When SnGeO4 [Cmmm] (+0.75% biaxial strain in the (001) plane) is calculated with PBEsol, the lattice constant a is 6.499 Å, the lattice constant b is 6.611 Å, the c-axis lattice parameter is 3.045 Å, the density is 6.482 g/cm^3, the average nearest-neighbor distance ⟨dNN⟩ is 1.936 Å and the min. O–1NN distance is 1.898 Å.

We ran LDA on AlGaScN₃ [P3m1] and found that its conduction-band effective mass is 0.46 mₑ.

We ran PET-MAD-S 1.6 (machine-learned potential) on Al2AsSb [P-4m2] and found that its atomic volume is 26.1 A^3/atom.

We ran PBE+D3(BJ) on Mo₃LiSe₆ [P3̄m1] and found that its lattice constant a is 3.284 Å, its c-axis lattice parameter is 19.64 Å, its density is 6.961 g/cm^3 and its average nearest-neighbor distance ⟨dNN⟩ is 2.557 Å.

When B₂NP [P3m1] (ε_[0001] = +2%, uniaxial) is calculated with GFN1-xTB (tight binding) (remark: without LO-TO splitting), the highest phonon wavenumber at q = 0 (without LO–TO splitting) is 912 cm-1.

We ran PBEsol+D3(BJ) on CeAg₂As₂ [P3̄m1] ((101̄0) plane strained biaxially by -1.5%, remaining dimensions unchanged) and found that its calculated minimum direct band gap is 0.494 eV.

When a sheet of Bi₂Te₃ is calculated with PBE (remark: without LO-TO splitting), the highest phonon wavenumber at q = 0 (without LO–TO splitting) is 142 cm-1.

When Ga₅PAs₄ [R3m] is calculated with PBE, the formation energy from the elements is -0.36 eV atom⁻¹.

When Pd2GeSi [Pmn21] (+3% uniaxial strain along [010], other dimensions held) is calculated with PBE, the average nearest-neighbor distance ⟨dNN⟩ is 2.520 Å, the min. Si–1NN distance is 2.470 Å and the distance from silicon to the furthest atom in its first coordination sphere is 2.975 Å.

We ran HSE06 on a sheet of ScSbTe₂Se (remark: doubtful) and found that its ionization potential is 6.05 eV.

We ran PET-MAD-S 1.6 (machine-learned potential) on Bi₃AgNa₂S₆ [C2/m] and found that its formation energy from the elements is -0.72 eV atom⁻¹.

When a sheet of ScSbSTe₂ is calculated with LDA, the formation energy from the elements is -0.83 eV atom⁻¹.